[r2SCAN] vacant O site near the interface of orthorhombic-phase Hf0.5Zr0.5O2(100) on amorphous SiO2, 3.0 Å into the amorphous SiO2 from interface 1, at a site bonded to 2 Si (remark: one site in one model; a metastable level in HSE06; the same calculation in HSE06 missed its lab check): transition level above valence band of orthorhombic Hf0.5Zr0.5O2 (+2/+1) = 1.89 eV, transition level above valence band of orthorhombic Hf0.5Zr0.5O2 (+1/0) = 1.22 eV
[HSE06] vacant O site near the interface of orthorhombic-phase Hf0.5Zr0.5O2(100) on amorphous Al2O3, 0.0 Å into the amorphous Al2O3 from interface 1, at a site bonded to 2 Al + 1 Hf + 1 Zr (remark: one site in one model; one charge is only metastable; the glass itself may hold the carrier; this method missed its lab check): transition level above valence band of orthorhombic Hf0.5Zr0.5O2 (-1/-2) = 5.73 eV, transition level below conduction band of orthorhombic Hf0.5Zr0.5O2 (-1/-2) = -0.17 eV, transition level above valence band of amorphous Al2O3 (-1/-2) = 5.40 eV, transition level below conduction band of amorphous Al2O3 (-1/-2) = 0.04 eV